DFT results

compound; space group; case; method; result
GaZnAg3Mg (001); P21/m; 8.9-Å-thick slab; r2SCAN; "average nearest-neighbour interatomic distance 2.745 Å; slab thickness d between the centres of the outermost atoms 6.965 Å; shortest interatomic distance 2.694 Å"
MnTiBa2Se6; -; (10-10) film, ~12 Å thick, outermost Se replaced by Te; HSE06; net magnetization 0.30 μB per atom
PdCs2Te2; Pbam; Ga substituting for Pd, 1 out of 8; r2SCAN; "lattice parameter a 7.070 Å; lattice parameter b 13.48 Å; lattice parameter c 4.085 Å; average distance from the dopant site to its 4 nearest neighbors 2.715 Å; per-atom volume change ΔV/V_0 1.039 %"
VTiZr2N4 (11-20); R3m; 4.6-Å-thick slab; optPBE-vdW; DOS near E_F (about ±0.2 eV) 0.633 states/eV per atom